When a defect pair of the H interstitial and a F atom occupying an O lattice site in monoclinic ZrO2 (charge +1, spin 1/2, on the O site with 3 Zr at a mean 2.09 Å, about C1 symmetry, nucleus: Zr with 6 O at 2.11 to 2.21 Å and 1 F at 2.23 Å, with the most spin) is calculated with r²SCAN on HSE06 geometries (remark: hardly checked against measurements for such a metal; this charge is never the stable one; the orbital term is left out, and may be large; the isotropic part lacks core polarization; in a test radical the isotropic part was over 25% off the all-electron value), the Zr-91 spin-dipolar hyperfine constant A_dip (A∥ = A_iso + 2A_dip) is -11.1 MHz.

When a vacancy on the O sublattice in monoclinic hafnium zirconium oxide HfZrO4 (Pc, #7) (polar orthorhombic phase, Hf and Zr in alternate (001) planes, charge +1, spin 1/2, on the O site with 1 Hf and 2 Zr at a mean 2.11 Å, about C1 symmetry, nucleus: Zr with 6 O at 2.01 to 2.25 Å, 3.94 Å from the atom with the most spin) is calculated with PBEsol on HSE06 geometries (remark: the isotropic part lacks core polarization), the Zr-91 spin-dipolar hyperfine constant A_dip (A∥ = A_iso + 2A_dip) is -8.69 MHz.